Calculated properties

VAgRb2Se4 [#70]; HSE06; calculated smallest valence-to-conduction band separation at the same k-point 1.71 eV; calculated band gap in the presence of spin-orbit coupling 1.54 eV
HgCuTeI [#33]; r²SCAN+rVV10; calculated smallest valence-to-conduction band separation at the same k-point 1.07 eV